DFT results

Task: estimate the rev-vdW-DF2//r2SCAN+rVV10 result for H2O adsorbed on a full inhibitor layer of CF3COOH (bound by CF3COOH + OH* → C2O2F3* + H2O; 3.4 per nm²) on amorphous SiO2 with 4.1 OH per nm² (1.45 nm² cell) (remark: r2SCAN+rVV10 missed its lab check on layers' densities and losses; one patch of a glass that a learned potential made; the slab has a lower form).
Answer: E_ads of the molecule (negative = bound) -0.56 eV

Task: estimate the HSE06-D3(BJ)//r2SCAN+rVV10 result for diethylzinc adsorbed on a full inhibitor layer of aniline (bound by aniline + OH* → C6H6N* + H2O; 4.2 per nm²) on amorphous HfO2 surface bearing 6.7 OH groups per nm² (1.19 nm² supercell) (remark: not checked against measurements; one patch of a glass that a learned potential made).
Answer: E_ads of the molecule (negative = bound) -0.62 eV